monoclinic NaSbSe₂ (P2/c) / GGA-PBE / D_calc 4.471 g/cm³ / avg. NN distance r_NN 2.728 Å / a 6.115 Å / unit-cell edge length b 6.095 Å / c lattice constant 13.28 Å / conventional unit-cell parameter β 114.7 degrees; vs measured: NaSbSe2 (β, NaCl type, high-temperature modification, Fm-3m): density 4.68 g/cm³ (directly measured, not X-ray density)
monoclinic SnWSe₄ (P2/m) / rev-vdW-DF2 / D_calc 7.136 g/cm³ / avg. NN distance r_NN 2.580 Å / a 5.799 Å / unit-cell edge length b 3.587 Å / c lattice constant 6.929 Å / conventional unit-cell parameter β 93.12 degrees
Heusler MnNi₂Sn (Fm3̄m), +2% uniaxial strain along [110] / GGA-PBEsol / D_calc 9.083 g/cm³ / avg. NN distance r_NN 2.575 Å / min. Mn–1NN distance 2.573 Å / maximum first-shell bond length around manganese 2.599 Å / mean transverse strain ε_trans -0.765 %
Pb2STe (R-3m) / GGA-PBEsol / D_calc 8.135 g/cm³ / avg. NN distance r_NN 3.032 Å / a 4.362 Å / c lattice constant 21.33 Å / average distance from the Pb site to its 6 nearest neighbors 3.086 Å